DFT results

Q: What does HSE06 give for interstitial O near the interface of SiO2 on the polar faces of 4H-SiC (0.4 Å into the amorphous SiO2 from interface 2, the C face, (000-1), of 4H-SiC against SiO2, bonded to 1 C + 1 Si at charge +1, bonded to 3 Si at charge -2) (remark: one site in one model; one charge is only metastable; this method missed its lab check; includes rebonding)?
A: The vertical level above valence band of 4H-SiC (charge +1 to 0) is 0.76 eV, the relaxation energy after the vertical transition (charge +1 to 0) is 1.87 eV and the mass-weighted displacement ΔQ between the charge states (+1/0) is 15.3 amu^½ Å.